* CaAu2Al5 [Immm]: DFT-r2SCAN compression modulus 93 GPa
* CuBa2F6 [I4/mmm]: DFT-r2SCAN compression modulus 68 GPa